First-principles data

CaLuRh2 (space group P4/mmm)
functional: r2SCAN meta-GGA
phonon-limited in-plane resistivity ρ<sub>ab</sub> at room temperature: 3.173 micro-ohm cm
phonon-limited electrical resistivity ρ<sub>c</sub> at room temperature: 3.311 micro-ohm cm
EPC constant λ: 0.089
electron mean free path at room temperature: 43.57 nm

Ta2Ge (space group I4/mcm)
functional: r2SCAN meta-GGA
phonon-limited in-plane resistivity ρ<sub>ab</sub> at room temperature: 70.12 micro-ohm cm
phonon-limited electrical resistivity ρ<sub>c</sub> at room temperature: 40.55 micro-ohm cm
EPC constant λ: 0.671
electron mean free path at room temperature: 3.066 nm
lab value: Ta2Ge (phase not stated): resistivity = 330 μΩ cm (298 K)

BaAg<sub>2</sub>Al<sub>3</sub> (space group P6/mmm, No. 191)
functional: r2SCAN meta-GGA
phonon-limited in-plane resistivity ρ<sub>ab</sub> at room temperature: 19.38 micro-ohm cm
phonon-limited electrical resistivity ρ<sub>c</sub> at room temperature: 12.77 micro-ohm cm
EPC constant λ: 0.376
electron mean free path at room temperature: 10.60 nm

NiVP<sub>2</sub> (space group P6<sub>3</sub>/mmc, No. 194)
functional: r2SCAN meta-GGA
phonon-limited in-plane resistivity ρ<sub>ab</sub> at room temperature: 33.51 micro-ohm cm
phonon-limited electrical resistivity ρ<sub>c</sub> at room temperature: 17.10 micro-ohm cm
EPC constant λ: 0.406
electron mean free path at room temperature: 5.999 nm